First-principles data

## rhombohedral Ca$_{2}$PdZn$_{16}$ in R3m, rhombohedral
DFT-r2SCAN results
DOS(E$_{F}$): 0.30 per eV per atom